| Compound | Space group | Case | Functional | Remark | Result |
|---|---|---|---|---|---|
| gas-phase reaction WCl₆ + PH₃ → W(PH₂)Cl₅ + HCl | - | - | ωB97X-D3(BJ) | - | entropy change from separated reactants to the transition state on the singlet potential energy surface at 298 K and 1 bar -141.9 J/(mol K); ΔZPE‡ (singlet, relative to separated reactants) 2.7 kJ/mol |
| α-cristobalite SiO₂ cut along the (101) plane and hydroxylated to 4.9 Q³ Si–OH groups per nm² | - | etch step (*O)3Si(CH3) + CF3(g) → (*O)3Si(CH2•) + CHF3(g) (CF3• taking H), 1.63 nm² slab model | HSE06-D3(BJ)//r²SCAN+rVV10 with a ωB97M-V cluster correction | r2SCAN+rVV10 missed its lab check on barriers; a barrierless path may exist; semilocal DFT tends to lower or remove radicals' barriers | ΔE‡ relative to the adsorbed reactants 0.65 eV; barrier height relative to the separated reactants 0.46 eV; E_a,rev (from adsorbed products) 0.87 eV; overall activation energy (maximum energy rise from any state to any later state, desorption included) 0.65 eV |
| indium aluminum arsenide (InAl₃As₄) | P-43m, #215 | F at an interstitial site (Fᵢ), ordered alloy | DD-RSH-CAM | a lower state may be missing; this method missed its lab check | maximum stable charge state, q_max 1 e; lowest stable charge state -1 e |
| H-saturated Si(100)-2×1 (two H per dimer, one on each Si) | - | band of the C-C stretch of CH bonded to two C and Hf (2 modes per cell) at the reacting site after the step Si-H* + HfCp(NMe2)3 → Si-Hf(C5H5)(NMe2)2* + HNMe2, A_cell = 1.2 nm² | DFT-PBEsol | not checked against measurements; the product may have lower forms | per-cell infrared absorption intensity for light polarized normal to the surface 0.5 km/mol |
| surface reaction H₂(ad) → 2 H(ad) on Ir(111) with coadsorbed cyclopentadienyl at 2.5 nm⁻² | - | lateral cell area: 1.61 nm² | r²SCAN+rVV10//rev-vdW-DF2 | the same calculation in rev-vdW-DF2 missed its lab check on clean surfaces' barriers; the saddle is mainly another motion than the bond's breaking | barrier height from the adsorbed reactant to the transition state 0.13 eV; reverse barrier height, E_b,rev, from products at infinite separation on the surface 1.19 eV; E_TS − E(gas-phase reactant) 0.02 eV |
| a-In-Zn-O (cation ratio In:Zn = 1:1) | - | O atom (bonded to 1 In and 3 Zn; 2.56 Å from the defect) at an O vacancy with one H 2.3 Å away (charge -1; as H on metal; the missing O was bonded to 1 In and 3 Zn; the metals nearest to the vacant site are In at 1.5 Å, Zn at 1.7 Å, Zn at 1.9 Å, Zn at 2.4 Å and Zn at 3.4 Å) | DFT-r2SCAN | not checked against measurements; a learned potential made the glass; it may ionize in a larger cell; metals trap two of the electrons, and in HSE06 such forms are almost never as stable as charge +1; without the cell's charged background, about 0.2 eV higher per unit of positive charge; with the core hole its sign may differ | initial-state contribution to the O 1s binding energy shift from the average over O atoms in the defect-free film -0.11 eV; initial-state O 1s core-level shift (CLS) from the same atom's binding energy in the pristine structure -0.01 eV |
| an extra Mo atom in amorphous CaMgSi2O6 | - | charge 0, mean over cells' lowest sites | HSE06 on r²SCAN geometries | not checked against measurements; a learned potential made the glass | insertion energy relative to an isolated Mo atom -1.74 eV |
| CH₃C(O)₂CHC(CH₃)O* fragmentation step giving CH₃C(CH)O* + CH₃C(O)O* on an Pt(111) slab | - | - | RPBE//rev-vdW-DF2 | - | barrier height from the adsorbed reactant to the transition state 0.10 eV |
| periclase (magnesium oxide) | - | N-N pair (NO–NO), charge +3, spin 1/2, about C2v symmetry, nucleus: O with 6 Mg at 2.07 to 2.15 Å, 2.87 Å from the atom with the most spin, mean of 4 alike | r²SCAN on HSE06 geometries | in a test radical the isotropic part was over 25% off the all-electron value | ¹⁷O A_iso -3.51 MHz; ¹⁷O anisotropic HFCC A_aniso (A∥ = A_iso + 2A_aniso) -1.46 MHz |
| amorphous 1:3:6 indium-gallium-zinc oxide | - | O atom (bonded to 2 Ga and 1 Zn; 2.66 Å from the defect) at an O vacancy holding two H (charge +2; as one H on metal and a hydroxyl; the missing O was bonded to 4 Zn; nearest metals Zn at 1.8 Å, Zn at 2.1 Å, Zn at 2.7 Å, Zn at 2.9 Å and Ga at 3.5 Å) | LAK on r²SCAN geometries | such values missed their lab check; a learned potential made the glass | oxygen-17 quadrupolar coupling C_Q 5.35 MHz |
| amorphous 2:1:2 indium-gallium-zinc oxide | - | Zn atom (bonded to 4 O; 2.82 Å from the defect) at interstitial H (charge -1; as H on metal; nearest metals In at 1.8 Å, Zn at 1.9 Å, Ga at 2.7 Å, Zn at 2.8 Å and In at 3.6 Å) | DFT-r2SCAN | not checked against measurements; a learned potential made the glass; usually not the lowest form at this charge; includes a lasting rearrangement of the glass; without the cell's charged background, about 0.2 eV higher per unit of positive charge; with the core hole its sign may differ | initial-state contribution to the Zn 1s binding energy shift from the average over Zn atoms in the defect-free film 0.07 eV; initial-state Zn 1s core-level shift (CLS) from the same atom's binding energy in the pristine structure 0.14 eV |
| β-Si₃N₄ (0001) surface without adsorbates | - | intact adsorbed SiH(NMe2)3, adsorbate coverage of 0.67 per nm² | r²SCAN on r²SCAN+rVV10 geometries | the surface is metastable, as it has a lower form; at best metastable, as a reacted form is lower | ΔE_vac (adsorbate-covered minus adsorbate-free surface) -1.55 eV |
| tantalum carbide | Fm-3m, #225 | freestanding [110]-oriented nanowire, 1.27 nm in diameter,, Ta₁₈C₁₈ per period, 36 atoms in total | PBEsol on rescaled r²SCAN geometries | functionals differ widely on its moments; its moments gain little, and may vanish with more k-points | Fermi-level DOS per atom 0.417 states/(eV atom) |
| hexagonal 2H-MoSe₂ (P63/mmc) with Mo sites 4.17% occupied by Fe (6.7×10²⁰ dopants/cm³) | - | bulk layered host, neutral dopants in periodic supercell geometry, lattice held at undoped r2SCAN+rVV10 values, site sym. mm2, w/o SOC | TASK on r²SCAN+rVV10 geometries | not checked against measurements; another form is close in energy, and other methods may prefer it | Fe character of the CBM 7.8 %; CBM exchange splitting ΔE_ex (minority − majority) -0.049 eV |
| amorphous-phase In₂O₃ | - | O atom (bonded to 3 In at 2.05 to 2.15 Å) (the lower in coupling of 2 such), quenched, defect-free, sample ID 7 | DFT-r2SCAN | such values missed their lab check; a learned potential made the glass | oxygen-17 quadrupolar coupling C_Q 4.96 MHz; quadrupolar asymmetry 0.71 |
| sinoite (disilicon dinitride oxide) | - | C-B pair (CN–BSi), charge -1, spin 1/2, about C1 symmetry, nucleus: Si with 1 O at 1.63 Å and 3 N at 1.70 to 1.74 Å, 4.2 Å from the atom with the most spin | DD-PBE0 on HSE06 geometries | - | Voronoi atomic spin population ρ 0.003 electrons |